Computed values

With r²SCAN, we obtain for Sc2NbN3 (P-3m1) a shear modulus of 174 GPa and a Young's modulus of 423 GPa.

Calculations on L21 ErCu2In with GGA-PBEsol yield a shear modulus of 47 GPa and a Young's modulus of 121 GPa.

With r²SCAN, we obtain for Gd3CuO6 (P-1) a shear modulus of 59 GPa and a Young's modulus of 155 GPa.

Calculations on HgInPSe (R3m, rhombohedral) with r²SCAN yield a shear modulus of 23 GPa and a Young's modulus of 62 GPa.